First-principles data

crystal; space group; functional; result
Ba2ThP2N6; R-3m, #166; r²SCAN; "me* (∥ ab) 0.66 m_0; me* along c 0.65 m_0"
C2H4Cl2Pt; P-1, #2; r2SCAN+rVV10; "electron m* at 21° relative to the a axis 0.94 m_0; me* at 21° from the (010) plane normal 2.9 m_0; effective electron mass along c* 48 m_0"
Al(SO4)F; C2/c, #15; r²SCAN; "electron effective mass at 22° from the normal to the bc plane 0.52 m_0; electron mass parallel to the b-axis 0.53 m_0; electron effective mass at 22° from the c axis 0.58 m_0"
Ba3MgTaNbO9; P3m1; r²SCAN; "me* (∥ ab) 0.96 m_0; me* along c 1.4 m_0"
K2ZrI4Cl2; C2/m; r2SCAN+rVV10; "electron mass parallel to the b-axis 0.80 m_0; me* along c 1.1 m_0"
KPb2F5; Cmcm; r²SCAN; "me* along a 0.57 m_0; electron mass parallel to the b-axis 1.5 m_0; me* along c 3.0 m_0"
C26H19N3O6; C2, #5; r2SCAN+rVV10; me* along c 1.9 m_0
LaI2Cl; Cmcm, #63; r2SCAN+rVV10; "me* along a 2.3 m_0; electron mass parallel to the b-axis 2.4 m_0; me* along c 4.0 m_0"
ordered CoBr1.5Cl0.5; Pmm2, #25; r2SCAN+U+rVV10; "me* along a 4.6 m_0; electron mass parallel to the b-axis 8.9 m_0; me* along c 30 m_0"
ZnNbF6; P-1; r²SCAN; "conduction-band effective mass at 5° from [110] 5.3 m_0; conduction-band effective mass at 9° from [1−10] 9.5 m_0; effective electron mass at 11° to the ab-plane normal 12 m_0"
Cs2RbAl3F12; R-3m, #166; r²SCAN; "me* (∥ ab) 0.47 m_0; me* along c 0.55 m_0"
KSiF5; Imm2, #44; r²SCAN; "electron mass parallel to the b-axis 0.62 m_0; me* along c 0.64 m_0; me* along a 0.66 m_0"
LaZn3P3; Pnma; r²SCAN; "me* along c 0.28 m_0; electron mass parallel to the b-axis 0.29 m_0; me* along a 0.63 m_0"
γ-GeTe; -; r2SCAN+rVV10; "me* along a 0.10 m_0; me* along c 0.18 m_0; electron mass parallel to the b-axis 0.20 m_0"
Sr3Ti2VO9; C2/m, #12; r2SCAN+U; "conduction-band effective mass at 2° from [101] 0.55 m_0; electron mass transverse to that direction 1.2 m_0"
C4H12F10N2Th2; P21/c, #14; r2SCAN+rVV10; "electron mass parallel to the b-axis 11 m_0; me* along c 38 m_0"